Computed values

* Nb4S3Se5 (space group P3m1), +1.2% uniaxial strain along [1-100]: r2SCAN+rVV10 density of states within about 0.4 eV of the Fermi level 0.705 states/eV per atom
* orthorhombic Al2Mg2MnRu (space group Cmmm): PBEsol+SOC density of states within about 0.4 eV of the Fermi level 0.606 states/eV per atom, largest spin moment on one atom 2.699 μB, largest orbital moment on one atom, in size 0.028 μB
* MgZnZr2Rh2 (space group Imma): vdW-DF3-opt1 density of states within about 0.4 eV of the Fermi level 0.617 states/eV per atom, energy of mixing from MgZrRh and ZnZrRh in the P4/nmm structure 1.115 meV/atom
* monoclinic LaO4Sr3 (space group C2/m): AM05 density of states within about 0.4 eV of the Fermi level 0.225 states/eV per atom
* orthorhombic Ti3Al (trititanium aluminide) (space group Fmmm): HSE06 density of states within about 0.4 eV of the Fermi level 0.663 states/eV per atom
* orthorhombic Hf6InMo3Tl2 (space group Cmmm): r2SCAN density of states within about 0.4 eV of the Fermi level 0.511 states/eV per atom, highest zone-centre vibration of the computed cell 212.5 cm⁻¹, energy of mixing from Hf2MoIn and Hf2MoTl in the P4/mmm structure 1.106 meV/atom
* monoclinic Ga2InN3Zr6 (space group C2/m), lattice fixed to that of Zr6AlGa2N3: HSE06 density of states within about 0.4 eV of the Fermi level 0.315 states/eV per atom
* orthorhombic As3SSc3Y (space group Amm2): LDA density of states within about 0.4 eV of the Fermi level 0.266 states/eV per atom
* trigonal CdCuO3Zn (space group P-3m1): r2SCAN+rVV10 density of states within about 0.4 eV of the Fermi level 0.356 states/eV per atom, spin polarisation near the Fermi level -98.18 %, largest spin moment on one atom 0.633 μB
* orthorhombic Hf2PdSi2 (space group Immm): rSCAN density of states within about 0.4 eV of the Fermi level 0.502 states/eV per atom
* trigonal HfSSe (space group P3m1): rVV10 density of states within about 0.4 eV of the Fermi level 0.264 states/eV per atom
* trigonal ordered SnW0.5Mo0.5Se4 (space group P3m1), lattice fixed to that of Sn2WMoS8: r2SCAN+rVV10 density of states within about 0.4 eV of the Fermi level 0.238 states/eV per atom